Calculated properties

When diffusion of interstitial manganese in Ta (elemental tantalum) in #136 is calculated with DFT-r2SCAN (remark: not checked against measurements), the solution energy at the highest saddle (against bulk Mn) is 3.42 eV. When a surface Cu atom (bonded to O, and to Cl of the adsorbate; 0.7 Å below the adsorbate-free surface's top heavy atom) beside reacted SiHCl3 (split into Cl2HSi (on Cu and O) and Cl (on Cu)) on clean Cu2O(111) surface (coverage = 0.81/nm2) is calculated with r2SCAN on r2SCAN+rVV10 geometries (remark: another termination may be more stable; the surface is metastable, as it has a lower form; includes a rearrangement of the slab; other products may be lower), the Bader charge of Cu (ground state) is 0.50 e and the Bader charge of Cu (with the core hole, counting its charge) is 1.04 e. We ran DFT-r2SCAN on an O atom (bonded to 2 In and 1 Zn; to 2 In and 2 Zn without the defect; 2.53 Å from the defect) at an O vacancy holding one H (charge +1; as H on metal; the missing O was bonded to 1 In, 1 Ga and 2 Zn; nearest metals Ga at 1.9 Å, Zn at 2.3 Å, In at 2.5 Å, Zn at 2.6 Å and Ga at 3.2 Å) in amorphous In-Ga-Zn oxide (In:Ga:Zn = 3:2:1) (remark: such values missed their lab check; a learned potential made the glass; includes a lasting rearrangement of the glass) and found that its quadrupole coupling C_Q of ¹⁷O is 5.12 MHz and its field-gradient asymmetry η is 0.34. We ran optB86b-vdW on r2SCAN geometries on a Mn_Os center in Os (osmium) in #194 and found that its magnetic moment of Mn is 0 μB.